DFT results

When AuBiTe in C2/c (+2.4% biaxial strain parallel to (001), zero out-of-plane strain) is calculated with PBEsol (remark: doubtful: it relaxed to a cell whose proportions differ from the given one's by over 8%), the E(ε) − E(0) is 10.24 meV/atom and the average in-plane stress (tensile positive) is 2.296 GPa.
We ran PBEsol on YNi2C2 in Fddd and found that its min. optical phonon freq. at Γ (imag. as negative) is 38.39 1/cm.
We ran r2SCAN on MgZrPd2 in Cmmm (remark: doubtful) and found that its b is 13.57 Å and its c is 3.051 Å.
When NpP in P-6m2 is calculated with PBEsol, the bulk modulus is 88 GPa.
When Ta3Nb3W4Mo4 in Amm2 (Amm2 chemical order, 67% hetero-pairs) is calculated with r2SCAN, the crystal density is 13.86 g/cc, the average nearest-neighbor distance is 2.727 Å, the lattice parameter a is 3.202 Å, the b is 4.589 Å and the c is 31.65 Å.
We ran PET-MAD-S 1.6 (machine-learned potential) on HfPd9Si2 in P4/mmm and found that its min. optical phonon freq. at Γ (imag. as negative) is 24.13 1/cm.
We ran TASK on TiSeO in P31 (remark: doubtful) and found that its harmonic mean of the directional hole effective masses is 2.164 m0.
When CsBe4As3 in P4/mmm (-1.5% uniaxial strain along [001]) is calculated with PET-MAD-S 1.6 (machine-learned potential), the E(ε) − E(0) is 0.839 meV/atom and the axial stress under uniaxial loading (tensile positive) is -0.972 GPa.
We ran r2SCAN+D3(BJ) on MnI2 in C2/m and found that its V/N is 33.5 Å³/atom.
We ran r2SCAN on HfSnO4 in Pmn21 (uniaxial strain ε = +3% along [001]) and found that its E(ε) − E(0) is 4.567 meV/atom and its axial stress under uniaxial loading (tensile positive) is 4.188 GPa.
When Li2CdSi in Fm-3m is calculated with rVV10, the V/N is 16.2 Å³/atom.
We ran r2SCAN on Ti3Co3GeSi2 in P-6 (uniaxial strain ε = -1.5% along [0001]) and found that its V/N is 12.9 Å³/atom.
When Cu2InGaSe4 in I-4 is calculated with PBEsol, the bulk modulus is 25 GPa.
When Co6Ag in C2/m is calculated with EAM (force field), the V/N is 12.1 Å³/atom.
When InGa2TeSe2 in P3m1 (-1% (0001) biaxial strain) is calculated with rev-vdW-DF2, the V/N is 28.1 Å³/atom.
We ran r2SCAN on CrFeCo4Al2 in R-3m and found that its lattice parameter a is 4.003 Å, its c is 19.59 Å, its crystal density is 7.287 g/cc and its average nearest-neighbor distance is 2.439 Å.